Ca-substituted wurtzite ZnO (25% cation-site substitution), fully relaxed, single Zn36Ca12O48 SQS | r2SCAN+rVV10 | mass per unit volume 4.872 g/cc | effective polar optical phonon frequency in the plane normal to c 395 cm-1 | effective polar phonon frequency parallel to c 332 cm-1